[LAK] tetragonal Ba2SiGeN4 [No. 82]: mean atomic volume = 15.5 A^3/atom
[hybrid DFT (HSE06)] hexagonal Hf2Mn3Ga [No. 194] (remark: doubtful: it includes the strain energy of another functional's geometry): enthalpy of formation = 0.62 eV atom⁻¹
[PET-OMat-S (machine-learned potential)] monoclinic BaCoTe2O8 [No. 12], (100) slab, slab thickness = 12.7 Å: γ_surf = 0.59 J m⁻²
[r²SCAN+D3(BJ)] monoclinic Hf3VS2Se6 [No. 8], neutral S-site vacancy (next to 1 Hf and 2 V), supercell of 36 atoms: density of states within about 0.4 eV of the Fermi energy = 0.146 states/eV per atom, near-E_F spin polarization = 93.76 %, net spin magnetisation per cell = 5 Bohr magnetons, largest local spin magnetic moment μ_spin = 1.956 Bohr magnetons
[WC] tetragonal Nb5Ru3 [No. 123], (110) slab, slab thickness = 4.5 Å: density of states within about 0.2 eV of the Fermi energy = 1.230 states/eV per atom
[HISS] tetragonal Ba5Sr4Mg [No. 123], (110) slab, slab thickness = 12.3 Å: electron work function = 2.42 eV
[HISS] Sr2Cu3O5 [Cmmm], N substituting for O (site 2 of 3), 1 in 20: density of states within about 0.4 eV of the Fermi energy = 0.125 states/eV per atom
[r²SCAN+rVV10] tetragonal NiAu [No. 129]: density of states within about 0.2 eV of the Fermi energy = 0.724 states/eV per atom, mean Fermi velocity ⟨v_F⟩ = 3.803 10⁵ m/s, near-E_F spin polarization = -56.11 %, largest local spin magnetic moment μ_spin = 0.730 Bohr magnetons, local orbital moment on the most magnetic species = 0.065 Bohr magnetons
[HISS] tetragonal Nb2CrCo [No. 123]: mean atomic volume = 14.2 A^3/atom
[DFT (PBEsol)] C15 NbCr2 [Fd-3m], Fe substituting for Cr, 1 in 16: density of states within about 0.4 eV of the Fermi energy = 1.206 states/eV per atom
[DFT (PBEsol)] tetragonal HgTe [No. 136]: enthalpy of formation = -0.10 eV atom⁻¹; vs measured: HgTe (F-43m): formation enthalpy = -7.6 kcal/mol (298 K)
[DFT (r2SCAN)] monoclinic SrSnGeO5 [No. 15], neutral Sn-site vacancy, supercell size: 32 atoms, reference: pure elements (remark: doubtful: it includes the strain energy of another functional's geometry): formation enthalpy = 12.11 eV
[v2-sregTM] ZrTiPt2Si2 [Pmc21], (010) surface, 14.9 Å film: electron work function = 3.92 eV
[r²SCAN+D3(BJ)-ATM] tetragonal Hf2Pt2GaBi [No. 122]: electron band mass = 0.70 m0
[hybrid DFT (HSE06)] orthorhombic Ti2BN [No. 63]: density of states within about 0.4 eV of the Fermi energy = 0.278 states/eV per atom
[hybrid DFT (HSE06)] tetragonal BaInAuGe2 [No. 107], Sn on the Ge site, site fraction 1/10 (remark: doubtful: it includes the strain energy of another functional's geometry): energy of substitution = -0.16 eV